First-principles data

- In₂Ag₄La (I4/mmm): DFT (PBEsol) single-crystal elastic constant C33 154.8 GPa, single-crystal elastic constant C44 25.11 GPa, Poisson's ratio (Voigt–Reuss–Hill average) 0.335, polycrystalline P-wave velocity 3.758 km s⁻¹, aggregate shear-wave velocity V_S 1.871 km s⁻¹, Θ_D (elastic) 227.9 K
- Hf3TeSe2H3I3 (Cm): HSE06+D3 cell volume per atom 21.2 Å³/atom
- PdAu (Cm): DFT (PBEsol) density 15.99 g/cm^3, average nearest-neighbor distance 2.789 Å, unit cell dimension a 19.13 Å, cell parameter along the b axis 2.807 Å, lattice parameter c 4.844 Å, cell angle beta (conventional cell) 104.3 °
- Ag₄PdRh (Pmmm): SevenNet-0 (machine-learned potential) cell volume per atom 16.9 Å³/atom